Relaxed structures from a DFT study of interstitial H at the coincidence interface of C54 TiSi2(001) with N-terminated wurtzite AlN(000-1)

They can include metastable forms and reference structures, such as a clean host or a free molecule. Learned potentials proposed many of the starting structures, and made any amorphous part.

A slab (Al36N36Si54Ti27, net moment 6.1 μB), relaxed in r2SCAN with the first 30 atoms held:
153
Lattice="9.5153 0 0 4.7153 8.2648 0 0 0 36.82" pbc="T T F"
N 11.582 5.033 13.535
N 3.676 2.253 13.556
N 5.257 5.02 13.551
N 8.428 5.037 13.63
N 9.986 7.765 13.648
N 6.824 7.767 13.685
N 6.841 2.275 13.767
N 10.032 2.282 13.76
N 13.161 7.754 13.779
Al 3.707 0.455 14.214
Al 2.186 3.245 14.186
Al 5.184 3.232 14.203
Al 3.673 5.826 14.19
Al 6.824 5.908 14.205
Al 10.04 5.924 14.163
Al 0.548 0.425 14.349
Al 6.831 0.414 14.312
Al 8.44 3.239 14.296
Si 3.765 4.089 16.39
Si 3.748 1.201 16.672
Si 6.241 5.48 16.676
Si 10.752 5.456 16.682
Si 6.358 0.007 16.789
Ti 6.246 2.646 16.754
Ti 10.914 2.659 16.809
Si 8.569 3.918 16.786
Ti 8.534 6.824 16.816
Ti 13.298 6.858 16.801
Si 6.066 8.249 16.817
Si 8.641 1.272 16.925
N 3.696 0.432 6.529
N 8.441 3.187 6.5
N 3.669 5.942 6.546
N 0.526 0.437 6.556
N 6.869 0.432 6.555
N 2.096 3.186 6.564
N 5.265 3.187 6.576
N 6.841 5.941 6.559
N 10.013 5.939 6.577
Al 3.643 2.225 6.866
Al 6.912 2.297 6.881
Al 10.008 2.321 6.859
Al 8.395 4.972 6.864
Al 11.655 5.005 6.869
Al 5.235 5.071 6.87
Al 13.174 7.72 6.882
Al 6.877 7.773 6.861
Al 9.947 7.809 6.881
N 6.842 2.248 8.829
N 10.021 2.239 8.833
N 3.698 2.281 8.841
N 5.267 4.997 8.842
N 8.436 5.027 8.835
N 11.573 5.024 8.845
N 6.791 7.783 8.83
N 10.029 7.77 8.83
N 13.168 7.815 8.829
Al 3.69 0.428 9.231
Al 3.666 5.951 9.218
Al 0.517 0.437 9.348
Al 6.874 0.435 9.345
Al 2.085 3.178 9.252
Al 5.274 3.177 9.316
Al 8.442 3.177 9.264
Al 6.841 5.947 9.27
Al 10.006 5.944 9.311
N 3.693 0.416 11.196
N 2.082 3.177 11.205
N 5.286 3.175 11.234
N 3.671 5.964 11.188
N 6.847 5.952 11.211
N 10.001 5.952 11.223
N 0.515 0.435 11.294
N 6.878 0.437 11.29
N 8.438 3.177 11.253
Al 5.259 5.029 11.65
Al 11.599 5.026 11.629
Al 3.679 2.254 11.653
Al 8.423 5.027 11.694
Al 6.833 7.773 11.733
Al 9.986 7.777 11.714
Al 6.856 2.273 11.765
Al 10.032 2.275 11.756
Al 13.173 7.762 11.775
Si 4.943 3.349 18.817
Ti 12.137 4.738 18.78
Ti 5.01 0.604 18.869
Si 2.699 2.001 18.875
Si 7.4 1.995 18.927
Si 9.741 3.338 18.93
Ti 7.377 4.74 18.895
Si 5.035 6.13 18.874
Si 9.796 6.132 18.886
Si 7.316 7.484 18.911
Si 12.088 7.482 18.918
Ti 9.783 0.603 19.032
Ti 2.63 0.618 21.038
Si 5.057 2.017 20.997
Si 2.587 3.362 20.986
Ti 5.012 4.721 21.01
Ti 9.748 4.754 21.036
Si 7.401 6.133 21.049
Si 12.168 6.1 20.997
Si 9.702 7.486 21.02
Ti 7.41 0.596 21.053
Si 9.796 2.025 21.094
Si 7.355 3.344 21.056
Si 4.959 7.437 21.087
Ti 3.817 2.673 23.122
Si 10.983 4.053 23.139
Si 3.784 5.419 23.128
Ti 10.941 6.807 23.132
Si 8.59 8.203 23.145
Si 1.42 1.272 23.195
Si 6.163 1.288 23.155
Ti 8.576 2.674 23.211
Si 6.223 4.068 23.181
Si 8.532 5.416 23.17
Ti 6.187 6.799 23.206
Si 13.348 8.202 23.185
Si 3.857 4.083 25.23
Si 10.929 5.409 25.228
Si 3.808 1.268 25.261
Ti 6.214 2.662 25.322
Ti 10.961 2.687 25.303
Si 8.56 4.098 25.334
Ti 8.536 6.82 25.291
Ti 13.356 6.791 25.289
Si 10.967 8.195 25.262
Si 8.606 1.263 25.365
Si 6.161 5.383 25.366
Si 6.208 8.226 25.373
Si 9.796 6.154 27.319
Ti 5.057 0.691 27.441
Si 2.696 1.897 27.406
Si 4.861 3.383 27.368
Si 9.717 3.43 27.449
Ti 12.126 4.668 27.388
Si 12.154 7.425 27.36
Si 7.455 1.927 27.5
Si 5.006 6.063 27.54
Si 7.404 7.582 27.542
Ti 9.79 0.63 27.602
Ti 7.373 4.686 27.584
Si 11.001 2.625 29.319
Si 5.97 2.642 29.385
Si 9.149 7.329 29.413
Ti 6.944 0.264 29.505
Ti 10.379 5.083 29.476
Si 12.963 6.199 29.46
Ti 8.524 2.84 29.65
Si 5.736 4.987 29.748
Si 7.977 5.38 30.282
